Q: What does r²SCAN+rVV10 give for a gain peak (mostly the umbrella of CH3 bonded to Si) in the infrared difference spectrum (after less before, reacting groups only, field normal to the surface, 20 cm-1 line width) of the step O-H* + SiMe3(OEt) → O-SiMe3* + EtOH on amorphous SiO2 surface model (OH coverage = 4.1 nm⁻²) (1.5 nm² cell) (remark: such values missed their lab check in r2SCAN+rVV10; one small patch, and a learned potential made the glass; the product may have lower forms)?
A: The harmonic normal-mode frequency is 1274 cm^-1.

Task: estimate the rev-vdW-DF2 result for the band of the antisymmetric Si-H stretch of SiH3 bonded to Ge (2 modes per cell) at the reacting site after the step Si2H6(g) → SiH3* + SiH3* (at the two atoms of one dimer (bare Si and bare Ge)) on (2×1) Si(001) with H termination everywhere else (2.4 nm² cell) (remark: the product may have lower forms).
Answer: intensity-weighted band centre (harmonic) 2150 cm^-1

Q: What does PBEsol at r²SCAN's lattice give for C on Al's site next to F on O's site in alpha-Al2O3 (space group R-3c) (charge +2, C1 symmetry, local vibrational mode: the highest of 3) (remark: its lab check passed, but had no case like this)?
A: The mode frequency (harmonic) is 1401 cm^-1.

Task: estimate the r²SCAN+rVV10 result for the band of the O-H stretch of hydrogen-bonded OH bonded to Si (12 modes per cell) on 4H-SiC(0001), with one OH on each top Si atom (1.0 nm² cell) (remark: an idealized termination).
Answer: intensity-weighted band centre (harmonic) 3640 cm^-1 and harmonic freq. (deuterated, H → D) 2651 cm^-1

Q: What does PBEsol give for the band of the N-Si stretch of SiH3 bonded to N (mixed with the Si-N stretch of NH bonded to two Si; one mode per cell) at the reacting site after the step N-H* + SiH3(NiPr2) → N-SiH3* + HNiPr2 on β-Si3N4(0001) surface terminated with 6.0 NH2 and 6.0 NH per nm² (1.5 nm² cell) (remark: such values missed their lab check in r2SCAN+rVV10; the product may have lower forms)?
A: The harmonic normal-mode frequency is 929 cm^-1.

Task: estimate the HSE06 at r²SCAN's lattice result for an O vacancy defect complexed with an interstitial H atom in hafnon (HfSiO4) (charge -1, C1 symmetry, local vibrational mode: the 2nd highest of 2) (remark: may lie within the host's longitudinal optical band).
Answer: mode frequency (harmonic) 1177 cm^-1

Q: What does r²SCAN+rVV10 give for a gain peak (mostly the O-H stretch of hydrogen-bonded OH bonded to two Hf; the higher in wavenumber of 2 such) in the infrared difference spectrum (after less before, reacting groups only, field normal to the surface, 20 cm-1 line width) of the step O-H* + MoO2Cl2 → O-MoO2Cl* + HCl on hydroxylated monoclinic HfO2(-111), with 2.3 terminal OH and 2.3 bridging OH per nm² (1.3 nm² cell) (remark: such values missed their lab check in r2SCAN+rVV10; the product may have lower forms)?
A: The harmonic normal-mode frequency is 3670 cm^-1.

Task: estimate the RPBE at r²SCAN's lattice result for Al on Hf's site next to interstitial H in HfZrO4 (space group Pc) (polar orthorhombic phase, Hf and Zr in alternate (001) planes, charge -2, C1 symmetry, local vibrational mode: the 2nd highest of 3).
Answer: vibrational wavenumber in the harmonic approximation using a cell with 96 sites and a single k point 1163 cm^-1

Task: estimate the PBEsol result for the band of the C-C stretch of CH bonded to two C (mixed with the C-C stretch of CH bonded to two C and Cu; the 2nd highest in wavenumber of 3 such; one mode per cell) at the reacting site after the step aniline → NHPh* + H* (aniline dissociates at a bond to H) on adsorbate-free Cu(111) (0.9 nm² cell) (remark: such values missed their lab check in r2SCAN+rVV10; the product may have lower forms).
Answer: harmonic normal-mode frequency 1356 cm^-1